DFT results

compound, space group, system, theory, formation energy with Fermi level in mid gap [eV]
LaGaOS2, Pbcm, "Ga vacancy, in the growth that favours it most", r2SCAN with HSE06 band edges, 0.75